DFT results

When a (110) surface slab of RaTe (ca. 13 Å thick, outermost radium exchanged for barium) is calculated with HSE06, the calculated electronic band gap is 1.99 eV.
When ordered Sc0.5Ga0.5N (space group C2/m, no. 12) is calculated with HSE12s, the calculated electronic band gap is 2.56 eV.
When the (010) surface of YScO4 (space group Cm, no. 8) (film thickness 8.9 Å) is calculated with vdW-DF3-opt1, the calculated electronic band gap is 2.50 eV.
When Sc2ZrNiAu2Al3 (space group Amm2) is calculated with HSE06, the calculated electronic band gap is 0.00 eV.
When a (100) surface slab of Ni2AgSn (~9 Å thick ({0001} of the parent hexagonal lattice)) is calculated with vdW-DF2, the calculated electronic band gap is 0.00 eV.
We ran HISS+SOC on the (110) surface of MgNbOsGa (space group F-43m, no. 216) (film thickness 19.9 Å) and found that its calculated electronic band gap is 0.00 eV.
When NaLiV2S4 (space group P-3m1, no. 164) is calculated with GW (G0W0 from r2SCAN), the calculated electronic band gap is 0.83 eV.
We ran BEEF-vdW on LaY5P6 (space group C2/m, no. 12) and found that its calculated electronic band gap is 0.00 eV.
When Cs2AgCoI5Cl (space group Cm, no. 8) is calculated with mTASK, the calculated electronic band gap is 1.06 eV.
When ScFe4As2 (space group P4_2/mnm, no. 136) is calculated with HSE06, the calculated electronic band gap is 0.00 eV.
When BeHgS2 (space group Pmn21) is calculated with PBEsol, the calculated electronic band gap is 1.03 eV.
We ran RS-DDH on Ca2AuAsO6 (space group C2/m) and found that its calculated electronic band gap is 3.88 eV.
When Ti2Ta (space group P6/mmm, no. 191) is calculated with r2SCAN+SOC, the calculated electronic band gap is 0.00 eV.
When a (110) surface slab of MgZrNi2 (thickness: approx. 9 Å) is calculated with r2SCAN, the calculated electronic band gap is 0.00 eV.
We ran LDA on the (10-11) surface of SrSn2Ge2 (space group P-3m1) (10.6 Å film) and found that its calculated electronic band gap is 0.00 eV.
When the (110) surface of MgZrAg (space group P4/nmm, no. 129) (film thickness 11.6 Å) is calculated with HSE06, the calculated electronic band gap is 0.00 eV.
When LiCu3Cl4 (space group I-42m, no. 121) is calculated with HSE06, the calculated electronic band gap is 2.98 eV.
When the (010) surface of Mg3Zn3S5Se (space group Cm, no. 8) (film thickness 17.7 Å) is calculated with LDA, the calculated electronic band gap is 2.39 eV.
We ran HSE06 on a (110) surface slab of ZrRhCuIn (ca. 9 Å thick, outermost copper exchanged for cobalt) and found that its calculated electronic band gap is 0.00 eV.
When Li2PtH6 (space group Fm-3m, no. 225) is calculated with HISS, the calculated electronic band gap is 4.38 eV.
When ScRhGe (space group Pnma) is calculated with HSE06, the calculated electronic band gap is 0.00 eV.
We ran r2SCAN on the (001) surface of Sc5S2 (space group C2/c, no. 15) (film thickness 9.3 Å) and found that its calculated electronic band gap is 0.00 eV.
We ran r2SCAN+D3(BJ)-ATM on the (110) surface of Zr4AgZn (space group P4/mmm, no. 123) (film thickness 4.6 Å) and found that its calculated electronic band gap is 0.00 eV.
When the (100) surface of ordered Si0.5Ge0.25Sn0.25 (space group Ama2, no. 40) (slab thickness 8.0 Å, H-passivated) is calculated with HSE06, the calculated electronic band gap is 1.59 eV.
When Co2Ag3Cu3 (space group C2/m) is calculated with HSE06, the calculated electronic band gap is 0.00 eV.
When the (100) surface of BaAg2Bi2 (space group P4/nmm) (9.9 Å film) is calculated with HSE06, the calculated electronic band gap is 0.00 eV.
When Y4N2Te3 (space group C2/m) is calculated with HSE06, the calculated electronic band gap is 1.60 eV.
When La2Au4Ag3 (space group Fmmm) is calculated with HSE06, the calculated electronic band gap is 0.00 eV.
We ran HSE06 on the (100) surface of Ir4Rh4Ni (space group I4/mmm, no. 139) (film thickness 8.0 Å) and found that its calculated electronic band gap is 0.00 eV.
We ran HSE06 on the (110) surface of TiAgZnIn (space group P4mm, no. 99) (film thickness 4.2 Å) and found that its calculated electronic band gap is 0.00 eV.
When a sheet of NbOBr2 (space group C2) (2 layers) is calculated with HISS, the calculated electronic band gap is 2.33 eV.
When the (001) surface of Pb2PdCl6 (space group P2_1/c, no. 14) (film thickness 8.1 Å) is calculated with rev-vdW-DF2, the calculated electronic band gap is 1.62 eV.